First-principles data

CuPdPtSe4 (Imma) was studied in r2SCAN, where its Fermi-level density of states equals 0.47 per eV per atom.

TmAuSn (F$\bar{4}$3m) was studied in r2SCAN, where its incompressibility equals 95 GPa.